## Fm-3m Au(110) on P-62m SrP(10-10)
r2SCAN+rVV10 with HSE06 band edges results
remark: this method failed a lab check: a barrier's change between two metals on one substrate
electron barrier: 0.815 eV
hole barrier: 0.321 eV

## Pm-3m YZn(100)/Im-3m W(110) interface, coincidence cell 4
r2SCAN+rVV10 results
work of separation: 3.71 J/m²
shortest distance across: 2.48 Å
contact potential: -0.633 eV

## C2/m NbAs2(10-1)/Cmcm Ca3VN3(001) interface, coincidence cell 2
r2SCAN+rVV10 results
shortest distance across: 2.48 Å
interface dipole: 2.29 eV

## F-43m InP(110)/P2_12_12_1 BaSiO3(001)
r2SCAN+rVV10 with HSE06 band edges results
valence offset (film less substrate): 2.22 eV
conduction offset (film less substrate): -2.85 eV

## P-3m1 ThCu2P2(0001)/Fd-3m Si(111) interface
r2SCAN+rVV10 results
shortest distance across: 2.31 Å

## Ag2Cr2O7 (P-1)
HSE06 hybrid DFT results
calculated band gap: 2.38 eV

## R-3c Al2O3(0001)/P2_1 Te2O5(10-1)
r2SCAN+rVV10 with HSE06 band edges results
valence offset (film less substrate): 0.253 eV
conduction offset (film less substrate): 5.11 eV

## F-43m InP(111)B/Fm-3m SrF2(111), coincidence cell 2
r2SCAN+rVV10 with HSE06 band edges results
valence offset (film less substrate): 3.15 eV
conduction offset (film less substrate): -4.54 eV
measured: the interface of SrF2 with InP: valence band offset = 6.4 eV (in size, (001) face, photoemission), conduction band offset = 3.46 eV (in size, (001) face, photoemission)

## W(110)/ZrO2(−111) (baddeleyite structure) stack
r2SCAN+rVV10 with HSE06 band edges results
electron barrier: 1.49 eV

## interface of La0.5Bi0.5Sc0.75In0.25O3 with BaSnxTi1−xO3 (x = 0.25) grown on NdScO3(001)
a dielectric-dependent hybrid + spin-orbit coupling results
remark: this method failed a lab check: barrier for electrons
electron barrier from the first layer into the second: -1.32 eV

## ML PtSe2/Hf(10-10) interface
r2SCAN+rVV10 results
remark: the sheet didn't stay whole
unrelaxed work of separation: 4.24 J/m²
spacing: 1.85 Å
work function of the contact: 3.98 eV
change of vacuum level on adding the sheet: 0.811 eV

## Imma Zn2SnO4(100) [spinel (110)]/P-3m1 BaMg2P2(10-11) interface
r2SCAN+rVV10 results
work of separation: 1.49 J/m²
shortest distance across: 1.93 Å
interface dipole: 1.21 eV